We ran DFT (r2SCAN) on Dy5Pd2In4 (space group Pbam, #55) and found that its elastic constant (C11) is 115 GPa, its elastic constant (C12) is 47.5 GPa, its elastic constant (C13) is 57.1 GPa, its elastic constant (C22) is 135 GPa, its elastic constant (C23) is 55.5 GPa and its elastic constant (C33) is 98.1 GPa.

When Sr3Al2SnGe (space group Imm2, #44) is calculated with DFT (r2SCAN), the elastic constant (C44) is 24.0 GPa, the elastic constant (C55) is 28.8 GPa and the elastic constant (C66) is 33.0 GPa.

We ran DFT (r2SCAN) on Pb2Cu7(AsO4)6 (space group P-1) and found that its elastic constant (C11) is 152 GPa, its elastic constant (C12) is 59.7 GPa, its elastic constant (C13) is 57.5 GPa, its elastic constant (C22) is 130 GPa, its elastic constant (C23) is 67.5 GPa and its elastic constant (C33) is 165 GPa.

We ran DFT (r2SCAN) on Ba4Sn2O (space group P21/m) (remark: elastically unstable) and found that its elastic constant (C46) is -0.2 GPa.

We ran DFT (r2SCAN) on ScCo2RhB (space group P4/mmm) and found that its elastic constant (C11) is 332 GPa, its elastic constant (C12) is 75.7 GPa, its elastic constant (C13) is 86.6 GPa, its elastic constant (C33) is 409 GPa, its elastic constant (C44) is 75.4 GPa and its elastic constant (C66) is 55.8 GPa.

When Pd8Al2Te (space group C2/m, #12) is calculated with DFT (r2SCAN), the elastic constant (C46) is 3.5 GPa.

We ran DFT (r2SCAN) on NaAuSe2 (space group P2_1/c, #14) and found that its elastic constant (C11) is 46.9 GPa, its elastic constant (C12) is 21.4 GPa, its elastic constant (C13) is 26.6 GPa, its elastic constant (C22) is 36.0 GPa, its elastic constant (C23) is 20.2 GPa and its elastic constant (C33) is 50.4 GPa.

When Ba3SrAu (space group Cm, #8) is calculated with DFT (r2SCAN), the elastic constant (C46) is -0.4 GPa.

When Sc3Cu2Al4 (space group C2/m, #12) is calculated with DFT (r2SCAN), the elastic constant (C46) is -1.3 GPa.

We ran DFT (r2SCAN) on Ca3MgPt3 (space group Cmcm) and found that its elastic constant (C44) is 35.8 GPa, its elastic constant (C55) is 26.5 GPa and its elastic constant (C66) is 37.5 GPa.

We ran DFT (r2SCAN) on Na2Cu2Si4O11 (space group P-1) and found that its elastic constant (C45) is -5.5 GPa, its elastic constant (C46) is -14.7 GPa and its elastic constant (C56) is 17.9 GPa.

When V3PdN (space group Pm-3m, #221) is calculated with DFT (r2SCAN), the elastic constant (C11) is 410 GPa, the elastic constant (C12) is 106 GPa and the elastic constant (C44) is 113 GPa.

When InCr5Se8 (space group C2/m, #12) is calculated with DFT (r2SCAN), the elastic constant (C46) is 8.4 GPa.

We ran r2SCAN+U on Sr2Co2O5 (space group Cm, #8) and found that its elastic constant (C44) is 34.4 GPa, its elastic constant (C55) is 32.1 GPa, its elastic constant (C66) is 47.1 GPa, its elastic constant (C15) is -10.6 GPa, its elastic constant (C25) is -1.5 GPa and its elastic constant (C35) is -2.4 GPa.

When LuU4O4S5 (space group I4/mmm, #139) is calculated with DFT (r2SCAN), the elastic constant (C11) is 191 GPa, the elastic constant (C12) is 72.7 GPa, the elastic constant (C13) is 65.3 GPa, the elastic constant (C33) is 156 GPa, the elastic constant (C44) is 49.2 GPa and the elastic constant (C66) is 84.9 GPa.

When Mg5TiIr6 (space group Immm, #71) is calculated with DFT (r2SCAN), the elastic constant (C44) is 106 GPa, the elastic constant (C55) is 68.6 GPa and the elastic constant (C66) is 106 GPa.

When Sc2HfIr2 (space group P-3m1) is calculated with DFT (r2SCAN), the elastic constant (C11) is 225 GPa, the elastic constant (C12) is 110 GPa, the elastic constant (C13) is 113 GPa, the elastic constant (C33) is 176 GPa, the elastic constant (C44) is 71.3 GPa and the elastic constant (C14) is -18.2 GPa.

We ran DFT (r2SCAN) on MnIr3 (space group Pmmn) and found that its elastic constant (C11) is 474 GPa, its elastic constant (C12) is 176 GPa, its elastic constant (C13) is 184 GPa, its elastic constant (C22) is 481 GPa, its elastic constant (C23) is 164 GPa and its elastic constant (C33) is 512 GPa.

When NbV2S (space group Cmcm, #63) is calculated with DFT (r2SCAN), the elastic constant (C44) is 108 GPa, the elastic constant (C55) is 124 GPa and the elastic constant (C66) is 99.7 GPa.

We ran DFT (r2SCAN) on Sr3Pd2Au2Si4 (space group Immm, #71) and found that its elastic constant (C11) is 148 GPa, its elastic constant (C12) is 48.6 GPa, its elastic constant (C13) is 68.8 GPa, its elastic constant (C22) is 107 GPa, its elastic constant (C23) is 64.1 GPa and its elastic constant (C33) is 144 GPa.

When SrMgIn (space group Pnma, #62) is calculated with DFT (r2SCAN), the elastic constant (C44) is 32.1 GPa, the elastic constant (C55) is 15.0 GPa and the elastic constant (C66) is 19.8 GPa.

We ran DFT (r2SCAN) on YScIn2 (space group Pmmm, #47) and found that its elastic constant (C11) is 84.8 GPa, its elastic constant (C12) is 56.8 GPa, its elastic constant (C13) is 51.2 GPa, its elastic constant (C22) is 91.3 GPa, its elastic constant (C23) is 57.5 GPa and its elastic constant (C33) is 87.9 GPa.

When C10H13NaO9 (space group P-1, #2) is calculated with r2SCAN+rVV10, the elastic constant (C24) is -0.5 GPa, the elastic constant (C25) is -1.5 GPa, the elastic constant (C26) is -8.5 GPa, the elastic constant (C34) is 3.1 GPa, the elastic constant (C35) is 4.7 GPa and the elastic constant (C36) is -4.1 GPa.

When SrPt2Zn3 (space group P6/mmm, #191) is calculated with DFT (r2SCAN), the elastic constant (C11) is 148 GPa, the elastic constant (C12) is 82.0 GPa, the elastic constant (C13) is 80.5 GPa, the elastic constant (C33) is 174 GPa and the elastic constant (C44) is 35.7 GPa.

We ran r2SCAN+U on Ba2ZrVO6 (space group I4/mmm, #139) and found that its elastic constant (C11) is 295 GPa, its elastic constant (C12) is 84.7 GPa, its elastic constant (C13) is 99.3 GPa, its elastic constant (C33) is 343 GPa, its elastic constant (C44) is 96.9 GPa and its elastic constant (C66) is 105 GPa.

When Y10Si17 (space group Imm2, #44) is calculated with DFT (r2SCAN), the elastic constant (C44) is 70.3 GPa, the elastic constant (C55) is 78.9 GPa and the elastic constant (C66) is 78.0 GPa.

When Au2HfAl (space group P6_3/mmc, #194) is calculated with DFT (r2SCAN), the elastic constant (C11) is 226 GPa, the elastic constant (C12) is 132 GPa, the elastic constant (C13) is 113 GPa, the elastic constant (C33) is 236 GPa and the elastic constant (C44) is 57.1 GPa.

We ran DFT (r2SCAN) on Y2PtAg (space group P2_1/m, #11) and found that its elastic constant (C46) is -2.7 GPa.

We ran DFT (r2SCAN) on Hf4Fe2In5 (space group P2/m, #10) and found that its elastic constant (C44) is 72.8 GPa, its elastic constant (C55) is 51.3 GPa, its elastic constant (C66) is 72.0 GPa, its elastic constant (C15) is -15.5 GPa, its elastic constant (C25) is 2.9 GPa and its elastic constant (C35) is 8.7 GPa.

When B20 TcSi is calculated with DFT (r2SCAN), the elastic constant (C11) is 336 GPa, the elastic constant (C12) is 195 GPa and the elastic constant (C44) is 143 GPa.

We ran DFT (r2SCAN) on MnPd6Cu5 (space group Cmmm, #65) and found that its elastic constant (C11) is 276 GPa, its elastic constant (C12) is 70.9 GPa, its elastic constant (C13) is 155 GPa, its elastic constant (C22) is 275 GPa, its elastic constant (C23) is 156 GPa and its elastic constant (C33) is 190 GPa.

We ran r2SCAN+rVV10 on C15H12BrFN2O4 (space group P1, #1) and found that its elastic constant (C11) is 18.2 GPa, its elastic constant (C12) is 9.2 GPa, its elastic constant (C13) is 6.6 GPa, its elastic constant (C22) is 23.3 GPa, its elastic constant (C23) is 6.4 GPa and its elastic constant (C33) is 32.6 GPa.